Simulation summary

* pre-reactive complex of the gas-phase protonolysis reaction CoCl₂ + HN(CH₃)₂ -> Co(N(CH₃)₂)Cl + HCl, quartet spin state: r2SCAN-D4//ωB97X-D3(BJ) (remark: not checked against measurements) enthalpy relative to the separated reactants at 298 K -135.5 kJ mol⁻¹
* V_O–S complex near the a-HfO₂/a-In₃GaZn₂O₈ interface, distance from interface 1 into the amorphous HfO₂: 0.1 Å: DFT-HSE06 (remark: one site in one model; a lower state of another sort isn't counted; a lower structure may be missing; includes a wider rearrangement of the stack; not checked against measurements) ΔEr of passivation with orthorhombic S₈ as source (ΔEr < 0 exothermic), EF = midgap of a-In₃GaZn₂O₈ 0.15 eV, passivation energy, H₂S in and H₂ out, exothermic < 0, Fermi level at amorphous In₃GaZn₂O₈ mid-gap 0.57 eV
* 3C polytype of SiC (F-43m) with zinc substituting for 3.12% of the carbon at a dopant density of 1.5×10²¹ cm⁻³, periodic dopants in the neutral charge state, lattice vectors of the r2SCAN-relaxed undoped host, spin-orbit effects omitted: TASK on r2SCAN geometries (remark: not checked against measurements; the valence band edge is ill-defined) calculated lowest minority-spin in-gap impurity band centre, E − E_VBM 1.74 eV, calculated low-energy edge of the first minority-channel impurity band in the forbidden gap, referenced to the valence band edge 1.61 eV, calculated top of the lowest minority-spin impurity band in the gap above the valence band edge 2.05 eV, occupation of the lowest in-gap minority-spin impurity band 90 %, localisation on the Zn atom of the lowest minority-spin in-gap impurity band 28 %, weight of the lowest minority-spin in-gap impurity band on the atoms neighboring Zn 30 %
* cobalt substituted for aluminum at the coincidence interface of NiAl(110) and oxygen-terminated alpha-quartz SiO₂(0001), 1 solute per 1.74 nm², 15:8 surface unit cell match, twist angle 30°, SiO₂ strain 2.9% and 0.8%: DFT-PBEsol (remark: the same calculation in r2SCAN missed its lab check; an idealized interface, with no sites tried inside the SiO2; the partner has distorted; the conductor would break within itself first; the fracture surfaces are metastable; the bare oxygen-rich face may have a lower form) Rice-Wang change in work of separation per solute atom, solute on the NiAl fracture surface (negative if embrittling) 0.08 eV
* Al substituting for Hf at the 180° domain wall on (010) in ferroelectric orthorhombic (Pca2_1) HfO₂, tetragonal pattern kept, polar layers in register, -2% biaxial strain transverse to the polar axis, charge -1, defect at (0, 0, 0) (non-polar parent cell), 1 defect per 52 Å² of wall: PBEsol on r2SCAN+rVV10 geometries (remark: not checked against measurements; uncorrected for its images' field, which can attract the wall) defect energy offset between the two domains, magnitude 0.000 eV
* bare Pt(111), intact adsorbed pyridine, coverage 0.94 per nm²: r2SCAN on r2SCAN+rVV10 geometries post-adsorption work function φ 4.68 eV
* Mn at the Σ3(110) twist GB in bcc Mo, taking the place of molybdenum atoms, 1.19 solute atoms per square nanometre: DFT-r2SCAN minimum Mn-Mo internuclear distance 2.69 Å, Bader-analysis charge state of the manganese solute (negative = electrons gained) 0.22 e, normal expansion relative to the clean grain boundary -0.02 Å
* V_N defect in the interface region of Al₂SiO₅ on GaN(0001), 0.8 Å inside GaN from its N-polar (0001̄) interface with Al₂SiO₅ (interface 2), bonded to 3 Ga and 1 Si: DFT-HSE06 (remark: one site in one model; one charge is only metastable; includes a wider rearrangement of the stack; this method missed its lab check; includes rebonding) ET,vert(-1→0) − EV(GaN) 1.88 eV, Franck-Condon shift in the final state of the -1 → 0 charge transition 1.45 eV, mass-weighted structural difference between the equilibrium geometries in charge states 0 and -1 17.8 amu^½ Å
* transition state of the gas-phase addition Ta((CH3)3CN)(N(CH3)2)3 + Si2H6 → Ta(SiH3NC(CH3)3)(N(CH3)2)3(SiH3), on the singlet potential energy surface: ωB97X-D3(BJ) unsigned imaginary frequency νi 238 1/cm, Ta–Si distance for the extra bond between the two reactants 2.82 Å, MBO of the extra Ta–Si bond between the two reactants 0.28, tantalum–hydrogen interatomic distance (shorter additional reactant–reactant bond) 2.18 Å, Ta-H Mayer bond index for the shorter of the additional bonds between the reactant fragments 0.23, Ta···H separation in the longer of the additional bonds joining the reactants 2.34 Å
* CoSi₂(111) (bare, Si-Co-Si termination), Cl atom (bonded to Si and Co of the surface) of reacted MoOCl4 (split into Cl2MoO (on Co and Si), Cl (on Si) and Cl (on Co and Si)), surface coverage 0.91 nm⁻²: r2SCAN ΔSCF on r2SCAN+rVV10 geometries (remark: not checked against measurements; other products may be lower) Cl 2p3/2 binding energy shift relative to Cl bonded to Mo in gas-phase MoOCl₄ (work function of the adsorbate-free surface added) -1.65 eV, Cl 2p3/2 BE shift, initial-state part (adsorbate-free surface WF added, reference: Cl bonded to Mo in gas-phase MoOCl₄) 0.66 eV, Cl 2p3/2 BE shift due to final-state effects, referenced to Cl bound to Mo in MoOCl₄ vapor (WF of the adsorbate-free surface added to the BE) -2.31 eV
* gas-phase proton-transfer reaction WHF₅ + H₂ → WH₂F₄ + HF: ωB97M-V//ωB97X-D3(BJ) (remark: this method missed its lab check on activation energies) activation enthalpy ΔH‡ at 298 K for the singlet pathway from isolated reactants 107.5 kJ mol⁻¹
* α-cristobalite SiO₂(101) surface with 4.9 single silanol groups per nm², gain peak (mostly the O-H stretch of OH bonded to Hf) in the infrared difference spectrum (after less before, reacting groups only, field normal to the surface, 20 cm-1 line width) of the step O-Hf(OMe)3* + H2O → O-Hf(OH)(OMe)2* + MeOH (earlier: Hf(OMe)4 monomer binds at O-H and loses OMe as MeOH), slab model with a cell area of 1.6 nm²: r2SCAN+rVV10 (remark: not checked against measurements; the product may have lower forms) height-matched single-line IR intensity gained per simulation cell 14 km/mol
* B diffusion along the Σ17 (530)[001] symmetric tilt grain boundary in bcc W: DFT-r2SCAN (remark: this method missed its lab check) Q along [001] (formation + migration) 2.84 eV, Q along [35̄0] (formation + migration) 3.13 eV, activation energy in the easiest direction minus the bulk value 1.15 eV, Qgb − Qv + E_seg (minimum over directions, E_seg < 0 for segregation) -2.82 eV
* elementary step Ir(CH₂CHCH₂)(CO)₃* → Ir(CH₂CCH₂)(CO)₃* + H* on O-covered Ir(111) with 7.4 preadsorbed O atoms per nm², periodic surface cell of 1.61 square nanometres: harmonic transition-state theory on optB88-vdW//rev-vdW-DF2 (remark: the same calculation in rev-vdW-DF2 missed its lab check on clean surfaces' barriers; the barrier may be far too high, as the path may not begin at the reactant's lowest pose; may be too fast, as any rise to the separated fragments isn't counted) log10 of the reactive sticking coefficient at 300 °C, neglecting site blocking by the layer 0.0
* gas-phase oxidative addition Ru(PhEt) + HBr → RuH(PhEt)Br, PhEt: ethylbenzene: ωB97X-D3(BJ) length of the reacting Br–H bond in the second reactant 1.42 Å, second-reactant Mayer bond order for the Br–H bond that undergoes reaction 0.99, Hirshfeld charge on Br in the second reactant -0.10 e
* SiGe (F-43m) with V on 6.25% of the Ge sites (1.5×10²¹ cm⁻³), ordered alloy, periodic array of neutral dopants, at the undoped r2SCAN lattice, no spin-orbit coupling: LAK on r2SCAN geometries (remark: not checked against measurements) mean position of the majority-spin V d level within the valence band, referenced to Ev -0.64 eV, bottom of the majority-spin V d level in the valence band (above the valence band edge) -1.69 eV, maximum energy of the majority-spin V d level in the valence band, relative to the valence band maximum -0.17 eV, occupation of the V d state in the valence band, majority-spin channel 99 %, share on V of the majority-spin V d level in the valence band 54 %